First-principles data

Formula & Symmetry & Case & Functional & Remark & Result \\
\hline
orthorhombic Y₄Au₃Al & Pmm2 & neutral gold antisite on the yttrium site (Au_Y) (next to 4 Al and 3 Au), 32-atom simulation cell & PBEsol & - & density of states within about 0.4 eV of the Fermi level 0.778 states/eV per atom \\
cubic AgSnSb & F4̄3m & - & r2SCAN & - & lattice constant a 6.809 Å; density 7.329 g/cm³; mean distance to the nearest neighbour 2.948 Å; shortest distance between two atoms 2.948 Å \\
(0001)-oriented rhombohedral Fe₆Co surface & R3̄m & thickness t = 11.3 Å & r2SCAN & - & work function 3.85 eV \\
(100)-oriented tetragonal MnGaGe surface & I4/mmm & thickness t = 7.8 Å & LDA & doubtful: it includes the strain energy of another functional's geometry & surface energy 1.53 J/m² \\
orthorhombic Ba₂Cu₄GeSb₃ & C222 & lead atom occupying an antimony lattice site (Pb_Sb) (4-fold site), site fraction 1/9 & r2SCAN+SOC & doubtful: it includes the strain energy of another functional's geometry & substitution energy 0.66 eV \\
TiAg₂Al & - & film, in (110) orientation,, thickness ~8 Å, W replacing the outermost Ti atoms & r2SCAN & - & work function 4.45 eV \\
tetragonal KMoPO₅Cl & P4/nmm & - & r2SCAN+rVV10 & - & net magnetic moment 0.11 μB per atom \\
tetragonal HfO₂ & P4₂/nmc & tungsten atom occupying a hafnium lattice site (W_Hf), 25% W substitution & HSE06 & doubtful & largest spin moment on one atom 1.154 μB \\
(100)-oriented tetragonal Ru₃RhAl₄ surface & I4/mmm & thickness t = 6.3 Å & PBEsol & - & work function 4.80 eV \\
3R-LaCuO₂ & - & - & HSE06 & - & computed widest gap near the Fermi level 3.827 eV; computed gap between filled and empty levels 3.827 eV \\
monoclinic Sn₂Si₃C₂Ge₃ & C2 & - & M05-2X & - & computed widest gap near the Fermi level 2.479 eV; computed gap between filled and empty levels 2.479 eV \\
Zr₃Se₄ & - & film, in (001) orientation,, thickness ~12 Å, Te replacing the outermost Se atoms & BEEF-vdW & - & work function 4.77 eV \\
trigonal In₃PSb₂ & P3̄m1 & - & r2SCAN & doubtful & density of states within about 0.2 eV of the Fermi level 0.436 states/eV per atom \\
orthorhombic Pd₂Au₅Zn & Pbam & - & GAM & - & density of states within about 0.4 eV of the Fermi level 0.269 states/eV per atom \\
orthorhombic Ti₆CuAl₅ & Cmmm & neutral titanium vacancy (V_Ti) (next to 6 Al, 2 Cu and 4 Ti), 36-atom simulation cell & LDA & - & density of states within about 0.4 eV of the Fermi level 0.959 states/eV per atom \\
TiS & I41md & (100) surface, 11.2 Å film & HSE06 & - & computed band gap 0.35 eV \\